formula; space group; theory; result
MgSbS2Cl; C2/m, No. 12; r2SCAN+rVV10; elastic stiffness C46 6.7 GPa
C15b SnCu4Mg; -; r2SCAN; enthalpy of formation -0.1 eV atom⁻¹
Zr2AgAu2; P4/mbm; r2SCAN; DOS at E_F with SOC 0.62 per eV per atom
Zn2Y5Te2; Cmcm, No. 63; r2SCAN+rVV10; "saturation magnetic polarisation J_s 0.037 T; spin polarization P at the Fermi energy -2 %"